[PET-OMAD-S (machine-learned potential)] WZ indium arsenide, -1.5% biaxial strain in the (0001) plane: lowest optical phonon at the zone centre (negative if imaginary) = 37.15 cm⁻¹
[HSE03] CdGeO2 (space group P4/nmm, no. 129): computed smallest direct gap = 2.321 eV
[LDA] GeMnTe2 (space group Pmmm, no. 47): magnetic moment = 0.00 μB/atom
[LDA] Ti6InSb (space group P-6m2), at 7.5 GPa: density of states within about 0.2 eV of the Fermi level = 1.017 states/eV per atom
[PBEsol] body-centered cubic lead: density = 11.56 g/cm³, mean distance to the nearest neighbour = 3.381 Å, lattice constant a = 3.904 Å, mean distance from the Pb site to its 8 nearest neighbours = 3.381 Å [measured: Pb (Fm-3m): density = 11.3 g/cm³ (300 K)]
[PET-OMat-S (machine-learned potential)] TiVO4 (titanium vanadium oxide) (space group P2_1/c, no. 14), -0.5% biaxial strain in the (001) plane: volume = 10.4 Å³/atom
[SevenNet-l3i5 (machine-learned potential)] CFeO2Sr (space group P4/mmm, no. 123), +2.4% biaxial strain in the (100) plane, other dimensions held: energy relative to the unstrained cell = 16.96 meV/atom, mean in-plane stress, positive in tension = 8.853 GPa
[LDA] BiInSTe2, 2D sheet: computed smallest direct gap = 0.986 eV